Compound  System  Functional  Remark  Result
a-SiO2 (4.1 OH/nm²)  reaction O-H* + Ta(NMe2)5 → O-Ta(NMe2)4* + HNMe2 (Ta(NMe2)5 = pentakis(dimethylamido)tantalum) at a full inhibitor layer of acetic acid (bound by AcOH + OH* → C2H3O2* + H2O; 3.4 per nm²), less one molecule per cell,, 1.45 nm² cell  HSE06-D3(BJ)//r²SCAN+rVV10  not checked against measurements; from a constrained structure, not a true saddle; one patch of a glass that a learned potential made; the slab has a lower form  transition-state energy relative to the separated reactants -0.40 eV; Ea from the adsorbed state 0.49 eV; change in transition-state energy due to the inhibitor (inhibited − uninhibited, most favorable site on each) 0.84 eV
amorphous Si3N4 with 4.3 NH2 and 4.3 NH per 100 Å² of surface  reaction [C5H7O2]* + Hf(MeCp)2Me(OMe) → Me* + [C5H7O2]Hf(MeCp)2(OMe) (Hf(MeCp)2Me(OMe) = methoxo(methyl)bis(methylcyclopentadienyl)hafnium) at a full inhibitor layer of acetylacetone (enol) (bound by Hacac + NH2* → C5H7O2* + NH3; 3.4 per nm²), 1.16 nm² cell  HSE06-D3(BJ)//r²SCAN+rVV10  not checked against measurements; from a constrained structure, not a true saddle; its edge-sharing tetrahedra may be unusually reactive; one patch of a glass that a learned potential made; the slab has a lower form  transition-state energy relative to the separated reactants 5.29 eV; Ea from the adsorbed state 6.12 eV
bare Ru(0001)  reaction Ru(chd)(CO)3 → C9H7O3Ru* + H* (by C-H scission; Ru(chd)(CO)3 = tricarbonyl(1,3-cyclohexadiene)ruthenium) at a full inhibitor layer of pyridine (bound by pyridine → pyridine*; 2.5 per nm²), 1.57 nm² cell  r²SCAN+rVV10  not checked against measurements; the inhibitors move aside, over an unknown barrier  transition-state energy relative to the separated reactants 0.97 eV; Ea from the adsorbed state 1.69 eV; change in transition-state energy due to the inhibitor (inhibited − uninhibited, most favorable site on each) 3.95 eV
bare (110) face of tungsten  reaction MoO2Cl2 → MoO2Cl2* (between the inhibitors) at a full inhibitor layer of butylphosphonic acid (bound by BuPO3H2 → PC4H10O3* + ½ H2; 5.4 per nm²), less one molecule per cell,, 1.48 nm² cell  r²SCAN+rVV10  not checked against measurements; the inhibitors move aside, over an unknown barrier; the reference layer relaxed to a lower form; the top may be a constrained point on the way into the layer  transition-state energy relative to the separated reactants -0.84 eV